First-principles data

When holes in La2N2S (C2/c) is calculated with HSE06+SOC, the Seebeck coefficient at 900 K and a carrier concentration of 1e+18 cm⁻³ is 707 μV K⁻¹, the Seebeck coefficient at 900 K and a carrier concentration of 1e+19 cm⁻³ is 528 μV K⁻¹, the Seebeck coefficient at 900 K and a carrier concentration of 1e+20 cm⁻³ is 331 μV K⁻¹ and the Seebeck coefficient at 900 K and a carrier concentration of 1e+21 cm⁻³ is 145 μV K⁻¹.

When conduction electrons in double perovskite Ba2CaTeO6 is calculated with r2SCAN+SOC, the Seebeck coefficient at 900 K and a carrier concentration of 1e+18 cm⁻³ is -550 μV K⁻¹, the Seebeck coefficient at 900 K and a carrier concentration of 1e+19 cm⁻³ is -354 μV K⁻¹, the Seebeck coefficient at 900 K and a carrier concentration of 1e+20 cm⁻³ is -173 μV K⁻¹ and the Seebeck coefficient at 900 K and a carrier concentration of 1e+21 cm⁻³ is -84 μV K⁻¹.

When electrons in tetragonal InTe (I4/mcm) is calculated with HSE06+SOC, the Seebeck coefficient at 900 K and a carrier concentration of 1e+18 cm⁻³ is -73 μV K⁻¹, the Seebeck coefficient at 900 K and a carrier concentration of 1e+19 cm⁻³ is -119 μV K⁻¹, the Seebeck coefficient at 900 K and a carrier concentration of 1e+20 cm⁻³ is -211 μV K⁻¹ and the Seebeck coefficient at 900 K and a carrier concentration of 1e+21 cm⁻³ is -91 μV K⁻¹.

We ran r2SCAN+SOC on holes in SrCa(CO3)2 (Pmc21) and found that its Seebeck coefficient at 900 K and a carrier concentration of 1e+18 cm⁻³ is 827 μV K⁻¹, its Seebeck coefficient at 900 K and a carrier concentration of 1e+19 cm⁻³ is 629 μV K⁻¹, its Seebeck coefficient at 900 K and a carrier concentration of 1e+20 cm⁻³ is 430 μV K⁻¹ and its Seebeck coefficient at 900 K and a carrier concentration of 1e+21 cm⁻³ is 231 μV K⁻¹.